First-principles data

We ran r2SCAN on monoclinic HfO₂(1 0 1) surface (space group No. 14) (monoclinic baddeleyite (a < b < c, β = 100°), 16.8 Å thick slab, 1×1 surface cell relaxed, cut across a 1.10 Å interplanar gap, symmetric O termination, Hf atom lying 0.61 Å beneath the outermost atom) and found that its atomic displacement along the outward surface normal from the bulk-truncated position is -0.23 Å, its displacement parallel to the surface from the ideal bulk site is 0.18 Å, its q_Bader is 2.53 e and its shortest hafnium-oxygen distance is 1.949 Å.